Calculated properties

When Rh on C's site in C (Fd-3m) (charge 0, spin 1/2, about C3v symmetry, nucleus: C with 4 C at 1.49 to 1.56 Å and 1 Rh at 2.49 Å, 1.49 Å from the atom with the most spin, mean of 3 alike) is calculated with DD-PBE0 on HSE06 geometries, the isotropic ¹³C hyperfine coupling constant is -15.3 MHz, the ¹³C anisotropic hyperfine parameter b (A∥ = a + 2b) is 0.64 MHz and the local spin population from Voronoi analysis is 0.002 electrons.
When the Mg_Si-N_C associate in 4H-silicon carbide (4H polytype, charge +1, spin 1, on the hexagonal site of C and the quasi-cubic site of Si, about Cs symmetry, nucleus: C with 3 Si at 1.85 to 1.87 Å and 1 Mg at 2.13 Å, with the most spin, mean of 2 alike) is calculated with DD-PBE0 on HSE06 geometries, the isotropic ¹³C hyperfine coupling constant is 15.0 MHz, the ¹³C anisotropic hyperfine parameter b (A∥ = a + 2b) is 19.4 MHz and the local spin population from Voronoi analysis is 0.410 electrons.